{"compound": "LaCo5Al2", "space_group": "I4/mmm", "method": "PBEsol+SOC", "magnetization M [μB/atom]": 0.31}